Simulation summary

crystal  system  method  remark  C_Q(⁷¹Ga) [MHz]
amorphous-phase InGaZnO4  Ga atom (bonded to 4 O; 3.22 Å from the defect) at interstitial H (charge -1; as H on metal; nearest metals Zn at 1.8 Å, In at 2.0 Å, Ga at 2.8 Å, Ga at 3.1 Å and In at 3.2 Å)  LAK on r²SCAN geometries  such values missed their lab check; a learned potential made the glass; usually not the lowest form at this charge  18.9